Simulation summary

Calculations on a shorted capacitor of polar (Pca21) Hf0.5Zr0.5O2 (001) between Ti-ended TiN(111) electrodes (8 cation planes thick, ordered alloy, rock-salt TiN strained to fit the film, abrupt single-domain model, polarization counted from cubic fluorite, with Ta in place of the metal of the electrode's first plane at its top interface, polarized toward the top interface) with TASK on r2SCAN+rVV10 geometries (remark: not checked against measurements; the reference film became distorted at an interface) yield a shift of the top interface's electron barrier from the unmodified interface's of 1.12 eV.